Within HSE03, CaF2 (Fm-3m) (+3% biaxial strain in the (110) plane) is found to have an electron band mass of 0.55 m0. BeHg$_2$SSe$_2$ (Imm2) was studied in sX-LDA, where its calculated E$_g$^dir equals 0.631 eV. Within PBEsol, Zn2LaBiO6 (R-3) is found to have a C$_{33}$ of 176.9 GPa, a C$_{44}$ of 43.46 GPa, a polycrystalline Poisson's ratio ν (Hill average) of 0.343, a polycrystalline longitudinal elastic wave velocity v$_l$ of 5.331 km s⁻¹, a shear sound speed (polycrystalline) of 2.604 km s⁻¹ and an elastic-constant Debye temperature T$_D$ of 359.9 K. TiHf2TaO8 (C222) was studied in MACE-MPA-0 (machine-learned potential) (remark: not the ground state), where its V/N equals 13.4 Å3/atom. Mo$_4$Si$_3$W (I4/mcm) (shear strain of +2.25% between the [100] and [001] directions) was studied in PET-OMat-S (machine-learned potential), where its E$_{strain}$ equals 2.252 meV atom⁻¹ and its σ$_{shear}$ equals 2.217 GPa. Within TASK, CSe2 (P42/mnm) (at 2 GPa) (remark: doubtful) is found to have an electron band mass of 0.92 m0. Within HSE06+D3(BJ), TaWS2Se2 (R3m) (remark: doubtful: it includes the strain energy of another functional's geometry) is found to have a formation enthalpy of -0.91 eV/atom. Within r2SCAN, AgNaS (Cmme) is found to have a calculated E$_g$^dir of 2.806 eV. Within HSE06, Pd2PtB2 (C2) is found to have a formation enthalpy of -0.30 eV/atom. NbWCu2Rh2 (Imm2) was studied in WC, where its calculated electronic band gap equals 0.00 eV. Al$_8$AsGa$_2$P$_4$Sb$_5$ (C2) ((001) plane strained biaxially by +2%) was studied in r2SCAN, where its harmonic average of the effective mass of holes over crystal directions equals 0.218 m0, its E$_{strain}$ equals 6.480 meV atom⁻¹ and its average in-plane stress (tensile positive) equals 2.057 GPa. Within r2SCAN, AgMn$_2$Ta$_3$ (P4/mmm) (remark: without LO-TO splitting) is found to have a highest optical phonon frequency at Γ of 299 cm⁻¹.